Computed values

Task: estimate the r2SCAN+rVV10 result for thallium antimony telluride (0001) on top of Bi$_{2}$Te$_{2}$S(0001).
Answer: ideal work of separation 0.312 J/m², d$_{min}$ (film–substrate) 3.49 Å and interface dipole barrier -0.544 eV

Task: estimate the r2SCAN+rVV10 result for Fm-3m Al(110) on P31c Si3N4(10-10) (remark: this method failed a lab check: work of separation).
Answer: ideal work of separation 2.48 J/m²

Q: What does r2SCAN+rVV10 give for HoRh(100) on top of AgCd$_{2}$GaS$_{4}$(100) (remark: this method failed a lab check: work of separation)?
A: The ideal work of separation is 2.26 J/m².

Task: estimate the r2SCAN+rVV10 with HSE06 band edges result for dihafnium silicide (101) on zinc orthostannate (100) [spinel (110)] (remark: this method failed a lab check: a barrier's change between two metals on one substrate).
Answer: barrier height Φ$_{Bn}$ -0.0543 eV and barrier height Φ$_{Bp}$ 2.87 eV

Task: estimate the r2SCAN+rVV10 result for the interface between iridium(001) and anatase-type titanium dioxide (001) (remark: this method failed a lab check: a work of adhesion's change between two substrates).
Answer: ideal work of separation 1.76 J/m², W$_{ad}$ (capped at 2γ_metal) 1.76 J/m² and contact angle θ 120 degrees

Task: estimate the r2SCAN+rVV10 with HSE06 band edges result for Fm-3m AgBr(111) on P-3m1 Nd2O2S(0001) (remark: 4f levels left out).
Answer: band offset VBM(film) − VBM(substrate) 0.0872 eV and band offset CBM(film) − CBM(substrate) -1.86 eV

Q: What does r2SCAN meta-GGA give for cobalt aluminum germanide (Co$_{6}$AlGe) (#123)?
A: The maximum local magnetic moment is 1.99 μB, the saturation magnetisation μ_0M_s is 1.187 T, the abs(P(E$_{F}$)) is 13 % and the energy of the lowest non-ferromagnetic order relative to the ferromagnetic state is 149 meV per magnetic atom.

Q: What does r2SCAN+rVV10 give for TiRu(110) on top of Ta$_{6}$S(10-1)?
A: The ideal work of separation is 4.11 J/m², the d$_{min}$ (film–substrate) is 2.37 Å and the contact potential difference is 0.762 eV.

Task: estimate the r2SCAN+rVV10 result for palladium silicide (10-10) on top of TbZn(110).
Answer: ideal work of separation 3.07 J/m², d$_{min}$ (film–substrate) 2.51 Å and contact potential difference 1.05 eV

Q: What does r2SCAN+rVV10 with HSE06 band edges give for rhombohedral alumina(01-12) with a magnesium fluoride (100) overlayer?
A: The band offset VBM(film) − VBM(substrate) is -2.38 eV and the band offset CBM(film) − CBM(substrate) is -0.940 eV.

Q: What does r2SCAN+rVV10 with HSE06 band edges give for nickel germanide (011) on BaMg$_{2}$Sb$_{2}$(0001) (remark: this method failed a lab check: a barrier's change between two metals on one substrate)?
A: The barrier height Φ$_{Bn}$ is 0.506 eV and the barrier height Φ$_{Bp}$ is 0.660 eV.

Q: What does r2SCAN+rVV10 give for YPt$_{2}$(111) on top of CoPt(101)?
A: The ideal work of separation is 3.69 J/m², the d$_{min}$ (film–substrate) is 2.72 Å and the contact potential difference is -1.34 eV.